Calculated properties

Formula & Space group & Case & Method & Result \\
\hline
tungsten dioxide & No. 225 & -1% (001) biaxial strain & GGA-PBEsol & resistivity times mean free path, ρλ (in the basal plane) 6.412 10⁻¹⁶ Ω m²; resistivity times mean free path, ρλ (along c) 6.625 10⁻¹⁶ Ω m²; energy relative to the unstrained cell -0.179 meV/atom; mean in-plane stress, positive in tension 0.068 GPa \\
niobium & - & uniaxial strain ε = +0.75% along [001] & vdW-DF2 & resistivity times mean free path, ρλ (in the basal plane) 4.097 10⁻¹⁶ Ω m²; resistivity times mean free path, ρλ (along c) 4.157 10⁻¹⁶ Ω m²; energy relative to the unstrained cell 0.428 meV/atom; uniaxial stress, positive in tension 0.968 GPa \\
MgCuZn$_2$ & No. 123 & - & r²SCAN & resistivity times mean free path, ρλ (in the basal plane) 10.28 10⁻¹⁶ Ω m²; resistivity times mean free path, ρλ (along c) 9.824 10⁻¹⁶ Ω m² \\
MoAl & No. 194 & - & GGA-PBEsol & resistivity times mean free path, ρλ (in the basal plane) 6.982 10⁻¹⁶ Ω m²; resistivity times mean free path, ρλ (along c) 7.709 10⁻¹⁶ Ω m² \\
TiIn & No. 123 & lattice fixed to that of TiAl & GGA-PBEsol & resistivity times mean free path, ρλ (in the basal plane) 9.142 10⁻¹⁶ Ω m²; resistivity times mean free path, ρλ (along c) 14.92 10⁻¹⁶ Ω m² \\
La$_2$PtCuC & No. 123 & - & GGA-PBEsol & resistivity times mean free path, ρλ (in the basal plane) 14.42 10⁻¹⁶ Ω m²; resistivity times mean free path, ρλ (along c) 7.557 10⁻¹⁶ Ω m²; Poisson's ratio (Hill average) 0.331; longitudinal speed of sound in a polycrystal 4.150 km/s; transverse speed of sound in a polycrystal 2.087 km/s; elastic Debye temperature 250.9 K \\
iridium & No. 166 & - & GGA-PBEsol & resistivity times mean free path, ρλ (in the basal plane) 4.282 10⁻¹⁶ Ω m²; resistivity times mean free path, ρλ (along c) 5.385 10⁻¹⁶ Ω m² \\
niggliite (PtSn) & - & - & GGA-PBEsol & resistivity times mean free path, ρλ (in the basal plane) 8.554 10⁻¹⁶ Ω m²; resistivity times mean free path, ρλ (along c) 16.09 10⁻¹⁶ Ω m² \\
RuPd & No. 166 & - & r²SCAN & resistivity times mean free path, ρλ (in the basal plane) 4.838 10⁻¹⁶ Ω m²; resistivity times mean free path, ρλ (along c) 4.497 10⁻¹⁶ Ω m² \\
molybdenum & - & +0.8% (111) biaxial strain & DFT-LDA & resistivity times mean free path, ρλ (in the basal plane) 5.718 10⁻¹⁶ Ω m²; resistivity times mean free path, ρλ (along c) 5.758 10⁻¹⁶ Ω m²; energy relative to the unstrained cell 2.580 meV/atom; mean in-plane stress, positive in tension 3.459 GPa \\
RuIr2 & P-3m1 & - & GGA-PBEsol & resistivity times mean free path, ρλ (in the basal plane) 3.721 10⁻¹⁶ Ω m²; resistivity times mean free path, ρλ (along c) 4.894 10⁻¹⁶ Ω m² \\
titanium nitride & - & +1.5% (001) biaxial strain & GGA-PBEsol & resistivity times mean free path, ρλ (in the basal plane) 6.120 10⁻¹⁶ Ω m²; resistivity times mean free path, ρλ (along c) 5.928 10⁻¹⁶ Ω m²; energy relative to the unstrained cell 9.160 meV/atom; mean in-plane stress, positive in tension 10.01 GPa \\
CaNi2Al & R-3m & on the lattice of CaNi2Ga & GGA-PBEsol & resistivity times mean free path, ρλ (in the basal plane) 7.710 10⁻¹⁶ Ω m²; resistivity times mean free path, ρλ (along c) 26.65 10⁻¹⁶ Ω m² \\
Ni$_3$In$_2$Sb & No. 191 & - & GGA-PBEsol & resistivity times mean free path, ρλ (in the basal plane) 12.62 10⁻¹⁶ Ω m²; resistivity times mean free path, ρλ (along c) 7.591 10⁻¹⁶ Ω m²; Poisson's ratio (Hill average) 0.328; longitudinal speed of sound in a polycrystal 4.638 km/s; transverse speed of sound in a polycrystal 2.349 km/s; elastic Debye temperature 306.3 K \\
WNi$_2$Au & No. 123 & - & r²SCAN & resistivity times mean free path, ρλ (in the basal plane) 7.907 10⁻¹⁶ Ω m²; resistivity times mean free path, ρλ (along c) 10.45 10⁻¹⁶ Ω m² \\
Sc$_2$AgC & No. 166 & - & r²SCAN & resistivity times mean free path, ρλ (in the basal plane) 11.16 10⁻¹⁶ Ω m²; resistivity times mean free path, ρλ (along c) 13.78 10⁻¹⁶ Ω m² \\
D022 MoNi$_3$ & - & - & GGA-PBEsol & resistivity times mean free path, ρλ (in the basal plane) 6.476 10⁻¹⁶ Ω m²; resistivity times mean free path, ρλ (along c) 25.78 10⁻¹⁶ Ω m²; Poisson's ratio (Hill average) 0.319; longitudinal speed of sound in a polycrystal 6.394 km/s; transverse speed of sound in a polycrystal 3.300 km/s; elastic Debye temperature 488.1 K \\
WRh$_5$ & No. 189 & - & GGA-PBEsol & resistivity times mean free path, ρλ (in the basal plane) 10.39 10⁻¹⁶ Ω m²; resistivity times mean free path, ρλ (along c) 5.127 10⁻¹⁶ Ω m²; Poisson's ratio (Hill average) 0.303; longitudinal speed of sound in a polycrystal 5.965 km/s; transverse speed of sound in a polycrystal 3.173 km/s; elastic Debye temperature 440.4 K \\
BaCuSi & No. 187 & - & r²SCAN & resistivity times mean free path, ρλ (in the basal plane) 11.99 10⁻¹⁶ Ω m²; resistivity times mean free path, ρλ (along c) 120.4 10⁻¹⁶ Ω m² \\
ScRu$_2$P$_2$ & No. 139 & - & GGA-PBEsol & resistivity times mean free path, ρλ (in the basal plane) 17.62 10⁻¹⁶ Ω m²; resistivity times mean free path, ρλ (along c) 11.31 10⁻¹⁶ Ω m²; Poisson's ratio (Hill average) 0.290; longitudinal speed of sound in a polycrystal 6.867 km/s; transverse speed of sound in a polycrystal 3.732 km/s; elastic Debye temperature 508.7 K \\
Zr$_2$MoIn & No. 123 & - & r²SCAN & resistivity times mean free path, ρλ (in the basal plane) 14.16 10⁻¹⁶ Ω m²; resistivity times mean free path, ρλ (along c) 21.76 10⁻¹⁶ Ω m² \\
palladium & - & -0.75% (111) biaxial strain & GGA-PBEsol & resistivity times mean free path, ρλ (in the basal plane) 3.795 10⁻¹⁶ Ω m²; resistivity times mean free path, ρλ (along c) 4.397 10⁻¹⁶ Ω m²; energy relative to the unstrained cell 1.492 meV/atom; mean in-plane stress, positive in tension -2.380 GPa \\
TaRu$_2$ & No. 187 & - & GGA-PBEsol & resistivity times mean free path, ρλ (in the basal plane) 6.230 10⁻¹⁶ Ω m²; resistivity times mean free path, ρλ (along c) 17.16 10⁻¹⁶ Ω m²; Poisson's ratio (Hill average) 0.389; longitudinal speed of sound in a polycrystal 5.059 km/s; transverse speed of sound in a polycrystal 2.159 km/s; elastic Debye temperature 296.2 K \\
Hf$_4$RhPd & No. 123 & - & GGA-PBEsol & resistivity times mean free path, ρλ (in the basal plane) 11.19 10⁻¹⁶ Ω m²; resistivity times mean free path, ρλ (along c) 14.03 10⁻¹⁶ Ω m²; Poisson's ratio (Hill average) 0.329; longitudinal speed of sound in a polycrystal 4.108 km/s; transverse speed of sound in a polycrystal 2.075 km/s; elastic Debye temperature 261.9 K \\
SrAuZn$_3$ & No. 107 & - & GGA-PBEsol & resistivity times mean free path, ρλ (in the basal plane) 9.299 10⁻¹⁶ Ω m²; resistivity times mean free path, ρλ (along c) 16.68 10⁻¹⁶ Ω m²; Poisson's ratio (Hill average) 0.362; longitudinal speed of sound in a polycrystal 3.408 km/s; transverse speed of sound in a polycrystal 1.583 km/s; elastic Debye temperature 195.2 K \\
InGeTe$_2$ & No. 166 & (0001) plane strained biaxially by +3%, remaining dimensions unchanged & r²SCAN & resistivity times mean free path, ρλ (in the basal plane) 17.57 10⁻¹⁶ Ω m²; resistivity times mean free path, ρλ (along c) 14.81 10⁻¹⁶ Ω m²; energy relative to the unstrained cell 16.45 meV/atom; mean in-plane stress, positive in tension 2.859 GPa \\
CdTiTa & No. 129 & - & GGA-PBEsol & resistivity times mean free path, ρλ (in the basal plane) 11.11 10⁻¹⁶ Ω m²; resistivity times mean free path, ρλ (along c) 38.83 10⁻¹⁶ Ω m²; Poisson's ratio (Hill average) 0.302; longitudinal speed of sound in a polycrystal 4.220 km/s; transverse speed of sound in a polycrystal 2.249 km/s; elastic Debye temperature 285.0 K \\
CaInGe & P3m1 & on the lattice of BaInGe & GGA-PBEsol & resistivity times mean free path, ρλ (in the basal plane) 24.67 10⁻¹⁶ Ω m²; resistivity times mean free path, ρλ (along c) 16.83 10⁻¹⁶ Ω m² \\
HfSe & No. 194 & - & r²SCAN & resistivity times mean free path, ρλ (in the basal plane) 24.33 10⁻¹⁶ Ω m²; resistivity times mean free path, ρλ (along c) 26.83 10⁻¹⁶ Ω m²; energy relative to the P-6m2 structure 133.8 meV/atom \\
Ca$_2$PdCuP$_2$ & No. 187 & - & GGA-PBEsol & resistivity times mean free path, ρλ (in the basal plane) 16.84 10⁻¹⁶ Ω m²; resistivity times mean free path, ρλ (along c) 714.8 10⁻¹⁶ Ω m²; Poisson's ratio (Hill average) 0.293; longitudinal speed of sound in a polycrystal 5.494 km/s; transverse speed of sound in a polycrystal 2.973 km/s; elastic Debye temperature 372.0 K \\
rock-salt hafnium nitride & - & uniaxial strain ε = -0.8% along [111] & GGA-PBEsol & resistivity times mean free path, ρλ (in the basal plane) 6.471 10⁻¹⁶ Ω m²; resistivity times mean free path, ρλ (along c) 6.590 10⁻¹⁶ Ω m²; energy relative to the unstrained cell 0.680 meV/atom; uniaxial stress, positive in tension -2.453 GPa \\
TiPd$_3$ & No. 139 & - & GGA-PBEsol & resistivity times mean free path, ρλ (in the basal plane) 15.38 10⁻¹⁶ Ω m²; resistivity times mean free path, ρλ (along c) 13.79 10⁻¹⁶ Ω m² \\